DFT results

Task: estimate the ωB97X-D3(BJ) result for the vapor-phase conversion of TiF$_4$ and SiCl$_3$ into TiF$_3$ and SiCl$_3$F by an abstraction mechanism.
Answer: Hirshfeld charge on the Ti in the first product 0.78 e, Si-F distance (new bond in the second product) 1.58 Å, Si-F Mayer bond order (new bond in the second product) 1.18 and Hirshfeld charge on the Si in the second product 0.42 e

Task: estimate the ωB97X-D3(BJ) result for the vapor-phase conversion of TiBr$_4$ and SiH$_3$ into TiBr$_3$ and SiH$_3$Br by an abstraction mechanism.
Answer: Hirshfeld charge on the Ti in the first product 0.40 e, Si-Br distance (new bond in the second product) 2.21 Å, Si-Br Mayer bond order (new bond in the second product) 1.13 and Hirshfeld charge on the Si in the second product 0.31 e

Q: What does ωB97X-D3(BJ) give for the vapor-phase conversion of TiF$_4$ and CH$_3$ into TiF$_3$ and CH$_3$F by an abstraction mechanism?
A: The Hirshfeld charge on the Ti in the first product is 0.78 e, the C-F distance (new bond in the second product) is 1.39 Å, the C-F Mayer bond order (new bond in the second product) is 0.86 and the Hirshfeld charge on the C in the second product is -0.01 e.

Task: estimate the ωB97X-D3(BJ) result for the vapor-phase conversion of TiBr$_4$ and SiCl$_3$ into TiBr$_3$ and SiBrCl$_3$ by an abstraction mechanism.
Answer: Hirshfeld charge on the Ti in the first product 0.40 e, Si-Br distance (new bond in the second product) 2.18 Å, Si-Br Mayer bond order (new bond in the second product) 1.25 and Hirshfeld charge on the Si in the second product 0.32 e

Q: What does ωB97X-D3(BJ) give for the gas-phase reaction between TiI4 and SiH3 yielding TiI3 and SiH3I by abstraction?
A: The Hirshfeld charge on the Ti in the first product is 0.28 e, the Si-I distance (new bond in the second product) is 2.42 Å, the Si-I Mayer bond order (new bond in the second product) is 1.14 and the Hirshfeld charge on the Si in the second product is 0.28 e.